(010)-oriented 180° domain boundary in polar orthorhombic ZrO2, space group Pca2_1, with the tetragonal pattern reversed and the polar layers in register, which is locally Pbca, strained across the polar axis by 0% along a and +3% along b | HSE06 on r2SCAN+rVV10 geometries (remark: not checked against measurements) | domain wall energy per unit area: 25 mJ/m² | barrier for the whole wall to move one step, with oxygen staying in its cation tetrahedron: 457.3 mJ/m²